DFT results

| crystal | symmetry | case | theory | remark | result |
|---|---|---|---|---|---|
| In-Ga-Zn oxide (amorphous, 2:1:1 metal atomic ratio) | - | Ga atom (bonded to 4 O at 1.80 to 1.89 Å), defect-free, quenched sample 4 | DFT (r2SCAN) | such values missed their lab check; a learned potential made the glass | ⁷¹Ga quadrupole coupling C_Q (eQV_zz/h) -19.1 MHz; EFG asymmetry parameter η 0.64 |
| V_O in a-Ga2O3 | - | mean over O sites bonded to 3 Ga | DFT (r2SCAN) | a learned potential made the glass; not checked against measurements | energy relative to the average O site, charge +2 0.04 eV |
| In-Ga-Zn oxide (amorphous, 3:1:1 metal atomic ratio) | - | O atom (bonded to 3 In; 3.66 Å from the defect) at interstitial H (charge -1; as H on metal; nearest metals In at 1.8 Å, In at 2.2 Å, Ga at 2.6 Å, In at 2.8 Å and In at 3.4 Å) | DFT (r2SCAN) | not checked against measurements; a learned potential made the glass; usually not the lowest form at this charge; includes a lasting rearrangement of the glass; without the cell's charged background, about 0.2 eV higher per unit of positive charge; with the core hole its sign may differ | initial-state O 1s core-level shift (CLS) from the mean O binding energy in the defect-free film -0.01 eV; initial-state O 1s core-level binding energy shift relative to the same atom in the defect-free structure 0.01 eV |
| gaseous PbCl4 | - | name: lead tetrachloride | ωB97M-V//ωB97X-D3(BJ) | not checked against measurements | IP_vert 12.05 eV; adiabatic ionization energy (AIE) 11.07 eV; EA_v 2.75 eV; EA_ad 3.70 eV; negative-ion vertical detachment energy 4.41 eV |
| gas-phase dissociative electron attachment e⁻ + RhCp(CNMe) → Rh(CNMe)⁻ + Cp | - | CNMe: methyl isocyanide | B2GP-PLYP-D3(BJ)//ωB97X-D3(BJ) | not checked against measurements; a ground state's spin is unsure | thermodynamic threshold (T = 0 K) 1.77 eV |
| mono-Br-terminated Si(100)-(2×1) (one Br bonded to each dimer atom) | - | etch step Br2(g) → Br (held as an anion, near the surface but with no covalent bond to it) + Br (on its neighbour Si and the site's own Si), with the surface's Si-Si (the named bond) parted (the first reaction of Br2 near the Si-Si back bond of (*Si)2SiBr2; once the site has reacted with 1 Br2), 1.18 nm² cell | transition-state theory on RPBE//r2SCAN+rVV10 | r2SCAN+rVV10 missed its lab check on barriers; another bond may react more easily; includes the strain of a crowded layer; one ligand starts as a bridge to another atom | log10 of the reaction rate per free site (s⁻¹) from the gas at 1 Torr and 25 °C -36.8; log10 of the reaction rate per free site (s⁻¹) from the gas at 1 Torr and 250 °C -20.2; log10 of the reaction rate per free site (s⁻¹) from the gas at 1 Torr and 600 °C -11.2 |
| a-InGaZnO4 | - | Ga atom (bonded to 5 O; 3.17 Å from the defect) at an O vacancy (charge +2; the missing O was bonded to 2 In, 1 Ga and 1 Zn; nearest metals In at 2.3 Å, In at 2.3 Å, Zn at 2.5 Å, Ga at 2.9 Å and Ga at 3.2 Å) | LAK on r2SCAN geometries | such values missed their lab check; a learned potential made the glass | ⁷¹Ga quadrupole coupling C_Q (eQV_zz/h) -15.1 MHz |
| Si-N bond breaking by 2 HF (aqueous, Si3N4 cluster model Si(NH2)3-NHSiH3) | - | 3 further explicit waters, etchant at 1 mol/L, its parts already together, associative path | ωB97M-V/C-PCM//B3LYP-D4 | this method missed its lab check; in ωB97M-V/SMD it lies below a neighboring minimum, so is no barrier from that side | ΔG(TS4) vs. separated reactants (H transfer, 25 °C) -50.8 kJ mol⁻¹ |
| β-Si3N4(0001) with 6.0 × 10¹⁴ cm⁻² OH and 6.0 × 10¹⁴ cm⁻² NH | - | MoO2Cl2 adsorbed on a full inhibitor layer of bis(dimethylamino)dimethylsilane (bound by SiMe2(NMe2)2 + H* → SiC4H12N* + C2H7N; 2.0 per nm²), 1.50 nm² cell, gas at 10 Pa | transition-state theory on HSE06-D3(BJ)//r2SCAN+rVV10 | not checked against measurements; the slab has a lower form; with estimated vibrations | log10 of the equilibrium fractional coverage of the molecular (non-dissociated) precursor state at 400 °C, ignoring its reactions -9.5 |
| V_O with 2 N substituting for 2 adjacent O, near the amorphous Al2O3/amorphous InGaZn4O7 interface | - | 0.1 Å into the amorphous Al2O3 from interface 1 | DFT (r2SCAN) | one site in one model; a nearby site is lower; a lower state of another sort isn't counted; a lower structure may be missing; the defect moves or rebonds away from this site; includes a wider rearrangement of the stack; not checked against measurements | passivation reaction energy, atom exchange with N2 and O2 molecules, negative for an exothermic reaction, with the Fermi level at mid-gap of amorphous InGaZn4O7 6.73 eV |
| perovskite SrTiO3 with 3 Zr for Ti in 8 formula units | - | one quasi-random cell, stress-free, space group P1, pseudocubic axes a ≤ b ≤ c | DFT (LDA) | not checked against measurements; the cell is polar, so this may be a frozen ferroelectric's response; omits the quantum motion that keeps real SrTiO3 non-polar; includes local shifts around the defects | polarization P from ionic displacements and formal charges 12.0 μC/cm2 |
| clean Ir(111) | - | reaction C5H5* + H* → CpH (ligand's removal by adsorbed hydrogen; following CpH → C5H5* + H*), 1.02 nm² cell | rev-vdW-DF2//r2SCAN+rVV10 | not checked against measurements | Ea 0.87 eV; Ea,rev (from adsorbed products) 0.30 eV; overall energy barrier including desorption (largest rise from any state to a later one) 2.48 eV |
| oxygen vacancy (V_O) close to the interface between amorphous HfO2 and amorphous InGa3Zn2O8 | - | 1.0 Å into the amorphous HfO2 from interface 1, total charge 0, reaction: the O vacancy + H2 → 2 H on its cations | DFT (r2SCAN) | one path at one site in one model; the H2 is bound to the site; the reactants have a lower arrangement; only H's modes are counted; not checked against measurements | ZPE correction to Ea,fwd with ordinary hydrogen (protium) -0.070 eV; ΔZPE of the forward barrier for D -0.050 eV; ZPVE correction to the reverse reaction barrier with H -0.024 eV; ΔZPE of the reverse barrier with deuterium -0.017 eV; zero-point energy of the products minus that of the reactants, with hydrogen -0.046 eV; reaction ZPE change, products minus reactants, with D -0.032 eV |
| bare NiAl(110) | - | surface Al atom (bonded to 6 Ni and 2 Al, and to C of the adsorbate; 0.2 Å above the adsorbate-free surface's top heavy atom) beside intact adsorbed CF3, coverage 1.08 per nm² | RPBE ΔSCF on r2SCAN+rVV10 geometries | its lab check passed, but had no case like this; its calibration, in a metal, may not carry over; at best metastable, as a reacted form is lower | EB(Al 2p3/2) (EF = 0, calibrated to one experimental line) 72.33 eV |
| isolated neutral Ga–Cs diatomic system | - | lowest electronic state found, spin-unrestricted | scalar-relativistic r2SCAN | spin-contaminated, so the true ground state's may differ | net unpaired electron count at an internuclear distance of 0.35 Å 0.00; net unpaired electron count at an internuclear distance of 0.4 Å 0.00 |
| HCl-adsorbed hydroxylated hexagonal La2O3(0001) (5.0 HCl nm⁻², rearranged OH termination) | - | removal of one surface atom as H2O(g), 1.20 nm² cell | HSE06//r2SCAN+rVV10 | not checked against measurements; a rebuilt layer, which a real surface needn't reach; an upper bound | removal energy at the easiest site found, with any ligands taken from the surface 1.29 eV |
| clean copper (111) versus OH-terminated amorphous HfO2 (6.7 OH/nm²) | - | initial uptake of MoO2Cl2 after the inhibitor acetylacetone (enol) (100 Pa; a full layer wherever it stays), precursor at 10 Pa | transition-state theory on r2SCAN+rVV10 (no better than guessing on published processes) | this method missed its lab check on sticking probabilities; first steps on ideal surfaces, not a film's selectivity; one patch of a glass that a learned potential made; this approach missed its lab check on selectivity; uptake on Cu(111) is rough; uptake on HfO2 is rough | decadic logarithm of the uptake rate ratio r(Cu(111))/r(HfO2) at 250 °C 6.8 |
| monoclinic hafnium(IV) oxide | - | Ta substitutional on Hf, net spin 1 μB at charge 0 and 2 μB at charge -1 | hybrid DFT (HSE06) | such values missed their lab check | Franck–Condon shift dFC in charge state 0, from the geometry of charge state -1 0.84 eV; SHR in charge state 0, from the geometry of charge state -1 16; effective phonon energy at charge 0, 0/-1 configuration coordinate 45 meV; Franck–Condon shift dFC in charge state -1, from the geometry of charge state 0 0.74 eV; SHR in charge state -1, from the geometry of charge state 0 14; effective phonon energy at charge -1, 0/-1 configuration coordinate 42 meV |
| the gas-phase ion-pair formation e⁻ + LaMeCl2 → LaCl2⁺ + CH3⁻ + e⁻ | - | - | PBE0-D3(BJ)//ωB97X-D3(BJ) | not checked against measurements | thermodynamic threshold (T = 0 K) 8.71 eV |
| gaseous SiMe3I | - | name: iodotrimethylsilane | B2GP-PLYP-D3(BJ)//ωB97X-D3(BJ) | not checked against measurements; the ion is at best metastable | VDE of the anionic complex of weakly interacting fragments 3.26 eV |
| hydroxylated monoclinic ZrO2(-111), with 4.5 bridging OH per nm² | - | (dimethylamino)trimethylsilane adsorbed, 1.33 nm² cell | transition-state theory on optB88-vdW//r2SCAN+rVV10 | not checked against measurements; includes a rearrangement of the surface | activation energy for molecular desorption from the Arrhenius equation at 250 °C 1.03 eV; log10(k_des/s⁻¹) for molecular desorption at 150 °C 6.7; log10(k_des/s⁻¹) for molecular desorption at 250 °C 9.1; log10(k_des/s⁻¹) for molecular desorption at 350 °C 10.7; log10(k_des/s⁻¹) for molecular desorption at 450 °C 11.8 |
| cyclo[CH2CH2CH2CH2CH] adsorbed on Al-terminated γ-TiAl(110) | - | - | rev-vdW-DF2 | - | net adsorbate charge (Bader partitioning of the electron density) -0.75 e; change in work function due to adsorption of one adsorbate per 1.37 nm² 0.00 eV; highest adsorbate normal-mode frequency (harmonic approximation) 2990 1/cm |
| gaseous W(CF3)Cl4 | - | name: tetrachloro(trifluoromethyl)tungsten | ωB97M-V//ωB97X-D3(BJ) | not checked against measurements | EA_ad 3.90 eV |
| hydroxylated (101) face of α-cristobalite SiO2 with 4.9 OH nm⁻² present as single silanols | - | band of the rock of SiH3 bonded to O (2 modes per cell) at the reacting site before the step O-SiH3* + H2O → O-SiH2(OH)* + H2 (earlier: SiH3(NiPr2) binds at O-H and loses NiPr2 as HNiPr2), 1.6 nm² cell | rev-vdW-DF2 | such values missed their lab check in r2SCAN+rVV10 | intensity-weighted centroid of the harmonic frequencies 715 1/cm |
| wurtzite ZnO | P63mc | S on O's site next to Sn on Zn's site, charge +2, atom: Sn with 4 O at 2.00 to 2.15 Å and 1 S at 2.41 Å, part of the defect | PBEsol ΔSCF on r2SCAN geometries | such values missed their lab check, which had only other elements | Sn 3d BE shift referenced to the tin-on-zinc defect with charge +2 -0.42 eV |
| CH3CHOH adsorbed on Ru(0001) precovered with 1.9 (EtCp) per nm² | - | 1.59 nm² cell | r2SCAN+rVV10//rev-vdW-DF2 | the same calculation in rev-vdW-DF2 missed its lab check on clean surfaces; the clean surface's cell may differ in width | adsorption energy difference from the bare surface (positive if weaker) 0.23 eV |
| wurtzite CoO(0001) with 5.7 bridging OH per nm² (a model of cobalt's native oxide) | - | reaction [C6H6N]* + Hf(NMe2)4 → NMe2* + [C6H6N]Hf(NMe2)3 (Hf(NMe2)4 = tetrakis(dimethylamido)hafnium) at a full inhibitor layer of aniline (bound by aniline + OH* → C6H6N* + H2O; 3.6 per nm²), less one molecule per cell,, 1.40 nm² cell, gas at 10 Pa | transition-state theory on HSE06-D3(BJ)//r2SCAN+rVV10 | not checked against measurements; a higher saddle may lie on the way; from a constrained structure, not a true saddle; in the adsorbed product the ligand only bridges to the surface; the products lie above the transition state; the top may be a constrained point on the way into the layer; with estimated vibrations | base-10 logarithm of the per-site net rate in s⁻¹ at 150 °C, assuming no competing reactions 0.1; base-10 logarithm of the per-site net rate in s⁻¹ at 250 °C, assuming no competing reactions 0.3; base-10 logarithm of the per-site net rate in s⁻¹ at 350 °C, assuming no competing reactions 0.0 |
| InCu4Ca | F-43m, #216 | r2SCAN structure | LAK + Boltzmann transport with a constant mean free path | the same calculation in r2SCAN missed its lab check; the mean Hall coefficient's sign depends on the scattering that is assumed | ordinary low-field Hall coefficient RH at 295 K (negative for electrons) 0.231 ×10⁻¹⁰ m³/C |
| tetragonal (P42/nmc) HfO2 with In on 6.25% of the cation sites and compensating vacancies on 1.56% of the O sites | - | stress-free, one quasi-random Hf30In2O63 cell | r2SCAN+rVV10 | the tetragonal cell is distorted, and is tetragonal only on average | mean In charge state from Bader partitioning, positive for electron loss 1.99 e; mean Hf charge state from Bader partitioning, positive for electron loss 2.73 e; mean O charge state from Bader partitioning, positive for electron loss -1.37 e |
| gaseous RhF(NH2) | - | name: amidofluororhodium | B2GP-PLYP-D3(BJ)//ωB97X-D3(BJ) | not checked against measurements | negative-ion vertical detachment energy 2.27 eV |
| one additional Ga atom in normal-density a-SiO2 (bond-switching model) | - | charge +1, Fermi level at mid-gap, mean over cells' lowest sites | DD-PBE0 on r2SCAN geometries | not checked against measurements; the glass is a bond-switching model | solution energy relative to an isolated Ga atom -2.29 eV |
| Rh(CH2CHCH2)3 + HI → Rh(CH2CHCH2)2I + CH3CHCH2 TS (protolysis, gas phase) | - | singlet path | ωB97X-D3(BJ) | - | absolute frequency of the imaginary mode 1102 1/cm; Rh–H bond length (additional bond between the reactants) 2.03 angstrom; Rh-H Mayer bond order (extra bond between the reactants) 0.17; q_Hirshfeld (first reactant fragment) 0.39 e |